{"compound": "O substituting for N at the Σ7 (21-30) twin boundary in WC-type TaN", "system": "substituting for N 2.4 Å from the boundary plane, one solute atom per 0.90 nm²", "method": "r2SCAN meta-GGA", "remark": "not checked against measurements", "ΔE_seg from a substitutional site in bulk TaN (negative = attractive) [eV]": -0.86}